Simulation summary

| Compound | System | Functional | Remark | Gibbs free energy of reaction at 25 °C with each gas at 1 bar [eV] | Gibbs free energy of reaction at 400 °C with each gas at 1 bar [eV] | Gibbs free energy of reaction at 900 °C with each gas at 1 bar [eV] |
|---|---|---|---|---|---|---|
| borophosphosilicate glass with a 3:2:14 molar ratio of boron to phosphorus to silicon (model composition Si<sub>28</sub>B<sub>6</sub>P<sub>4</sub>O<sub>75</sub>) | reaction B-O + HBr → B-Br + H-O of one molecule with one B-O bond, attack on B in one BO3 unit, breaking a representative 1.38 Å bond to the O that bridges 1 B and 1 P at 142° | r²SCAN+rVV10 | this method missed its lab check on reaction energies; the glass is a bond-switching model | 1.42 | 2.01 | 2.76 |